Calculated properties

r2SCAN+rVV10 predicts that Ar$_{\mathrm{i}}$ in rhombohedral bismuth selenide [R$\bar{3}$m, no. 166] has an Ar–Se nearest-neighbour bond length for charge 0 of 3.00 Å.